The reaction Ru(tmm)(CO)3 → Ru(tmm)(CO)2* + CO (Ru(tmm)(CO)3 = tricarbonyl(trimethylenemethane)ruthenium) on methylated amorphous SiO2 (a model of SiOCH), with 2.8 Si-CH3 and 1.4 OH per nm² (1.45 nm² cell, gas at 10 Pa) was studied in transition-state theory on r2SCAN+rVV10 (remark: this method missed its lab check on sticking probabilities; one patch of a glass that a learned potential made; the slab may have a lower form; with estimated vibrations), where its log10 of the site-normalized net reaction rate in s⁻¹ at 150 °C, with competing channels neglected equals -15.6, its log10 of the site-normalized net reaction rate in s⁻¹ at 250 °C, with competing channels neglected equals -12.7, its log10 of the site-normalized net reaction rate in s⁻¹ at 350 °C, with competing channels neglected equals -10.8 and its log10 of the site-normalized net reaction rate in s⁻¹ at 450 °C, with competing channels neglected equals -9.3. The reaction N-H* + ZrCp(NMe2)3 → N-Zr(C5H5)(NMe2)2* + HNMe2 (ZrCp(NMe2)3 = (cyclopentadienyl)tris(dimethylamido)zirconium) on amorphous Si3N4 with 4.3 NH2 and 4.3 NH per nm² (1.16 nm² cell, gas at 10 Pa) was studied in transition-state theory on optB88-vdW//r2SCAN+rVV10 (remark: r2SCAN+rVV10 missed its lab check on sticking probabilities; its edge-sharing tetrahedra may be unusually reactive; one patch of a glass that a learned potential made; the slab has a lower form), where its log10 of the site-normalized net reaction rate in s⁻¹ at 150 °C, with competing channels neglected equals 4.0, its log10 of the site-normalized net reaction rate in s⁻¹ at 250 °C, with competing channels neglected equals 2.8, its log10 of the site-normalized net reaction rate in s⁻¹ at 350 °C, with competing channels neglected equals 1.7 and its log10 of the site-normalized net reaction rate in s⁻¹ at 450 °C, with competing channels neglected equals 0.9.